YScCu intermetallic (P4/nmm, No. 129) | r²SCAN+D3(BJ) | theoretical energy gap: 0.0 eV
Rb3Na2I5 (Immm) | r2SCAN | theoretical minimum direct band gap: 4.037 eV
Hf4NiZn intermetallic (Cmmm, No. 65), lattice parameters set to Hf4PdZn values | HSE06 | DOS within ~0.2 eV of EF: 0.335 states/eV per atom
CaZr2Ir2 intermetallic (I4/mmm, No. 139) | rev-vdW-DF2 | DOS within ~0.2 eV of EF: 0.720 states/eV per atom
scandium indium telluride ScInTe3 (P21/m, No. 11) | optB88-vdW | CBM effective mass: 0.53 m₀
D022 NbAl3 (I4/mmm) | PBEsol | atomic volume: 16 Å³/atom
SrMgHfPt2 intermetallic (I-4m2, No. 119) | PBEsol (remark: without LO-TO splitting) | maximum zone-center phonon frequency (no LO-TO splitting): 297 cm⁻¹
scandium gallium nitride Sc2GaN3 (P3m1, No. 156) | HSE06 | theoretical energy gap: 3.5 eV
copper zinc hafnium sulfide Cu2ZnHfS4 (I-42m, No. 121) | PBEsol (remark: doubtful) | static dielectric constant κ: 11
Ca4Ni (Pm-3m) | HSE06 | DOS within ~0.2 eV of EF: 0.549 states/eV per atom
tantalum tungsten silicide TaW3Si8 (Pmmm, No. 47) | MACE-MPA-0 (machine-learned potential) | GH: 181.8 GPa | E_Hill: 446.8 GPa | Poisson's ratio νH in the Hill approximation: 0.229 | longitudinal acoustic velocity (polycrystalline average): 7.314 km s⁻¹ | polycrystalline shear wave velocity: 4.337 km s⁻¹ | Debye temperature (elastic): 597.6 K
Ni9CdIn2 intermetallic (P-3m1, No. 164), lattice parameters set to Pt9CdIn2 values | LDA | theoretical energy gap: 0.0 eV
indium gallium cadmium oxide InGaCdO4 (Imma, No. 74) | PBEsol | formation energy per atom: -1.6 eV atom⁻¹
zirconium molybdate (C2/m, No. 12) | r2SCAN (remark: doubtful: it includes the strain energy of another functional's geometry) | formation energy per atom: -2.5 eV atom⁻¹
silver copper antimonide AgCuSb (F-43m, No. 216) | HSE06 | atomic volume: 20 Å³/atom
PtMn intermetallic (Pm-3m, No. 221) | PBEsol (remark: not the ground state; without LO-TO splitting) | maximum zone-center phonon frequency (no LO-TO splitting): 206 cm⁻¹
RuIr3 intermetallic (Pmmm, No. 47) | WC (remark: doubtful: it includes the strain energy of another functional's geometry) | relative energy vs. the I4/mmm polymorph: 7.54 meV per atom
B4PAsSb2 (Pmm2, No. 25), pressurized to 6 GPa | PBEsol+SOC (remark: doubtful: the gap is so narrow that the bands may be crossed or inverted) | theoretical energy gap: 0.0 eV
Al3NP2 (P63mc, No. 186) | PET-OMAD-S (machine-learned potential) | elastic tensor component C44: 40.35 GPa | Poisson's ratio νH in the Hill approximation: 0.309 | empirical Vickers hardness estimate: 6.498 GPa | longitudinal acoustic velocity (polycrystalline average): 7.777 km s⁻¹ | polycrystalline shear wave velocity: 4.086 km s⁻¹ | Debye temperature (elastic): 530.7 K
Ta2Ni3Rh (R-3m) | r²SCAN+rVV10 (remark: doubtful: the average over energy may be far from the value at the Fermi level itself, and can even change the other way) | DOS within ~0.2 eV of EF: 1.116 states/eV per atom
Sn7Ge4Si (P3m1, No. 156), biaxially strained by +2.4% in the (0001) plane | PBEsol+D3(BJ) | DOS within ~0.4 eV of EF: 0.136 states/eV per atom
mercuric selenide (C2/m, No. 12) | vdW-DF3-opt2 | DOS within ~0.4 eV of EF: 0.278 states/eV per atom
dimanganese arsenide (P4/nmm, No. 129) | MS-B86bl | magnetic moment per atom: 1.7 μ_B/atom
Sc2GaAlN4 (P4/mmm) | BEEF-vdW | GH: 146.4 GPa | E_Hill: 351.6 GPa | elastic tensor component C11: 426.5 GPa | elastic tensor component C12: 46.84 GPa | elastic tensor component C13: 122.0 GPa